At the hybrid DFT (HSE06) level, Ir on the Al site in YAG (Y3Al5O12) (substitutional site 16a, coordination number 6 with O ligands, mean bond length at the site 1.92 Å) shows a distance from the Ir atom to its nearest neighbour, O (charge 0) of 2.05 Å, a displacement of the Ir atom from the lattice site (charge 0) of 0.00 Å, a distance from the Ir atom to its nearest neighbour, O (charge -1) of 2.09 Å, a displacement of the Ir atom from the lattice site (charge -1) of 0.00 Å, a distance from the Ir atom to its nearest neighbour, O (charge -2) of 2.05 Å and a displacement of the Ir atom from the lattice site (charge -2) of 0.33 Å.